Computed values

Ca3ZnV2O8 in R-3m by r2SCAN => density of states within about 0.4 eV of the Fermi level 0.351 states/eV per atom, spin polarisation near the Fermi level 99.96 %, largest spin moment on one atom 0.825 μB
KScSSe in P3m1, #156 by PBEsol => lowest optical phonon at the zone centre (negative if imaginary) 82.14 cm⁻¹
W-Pt-Cd compound WPtCd in P4/nmm, #129 by HISS => lowest optical phonon at the zone centre (negative if imaginary) 23.96 cm⁻¹
barium silver sulfide (BaAg2S2) in P-3m1, #164 by LDA (VWN) => calculated smallest direct gap 0.793 eV
tantalum niobium carbide (Ta2NbC3) in Immm, #71 by r2SCAN => resistivity at 300 K 22 μΩ cm
Pt3Se4Te2 in P3m1, #156 by HSE06+D3(BJ) => volume 20 Å³/atom
manganese aluminum oxide (MnAlO3) in R-3, #148 by r2SCAN (remark: not the ground state) => magnetic moment 0.8 μB/atom
MoPtS2Se2 in P-6m2, #187 by BEEF-vdW (remark: doubtful: it relaxed to a cell whose proportions differ from the given one's by over 8%) => volume 22 Å³/atom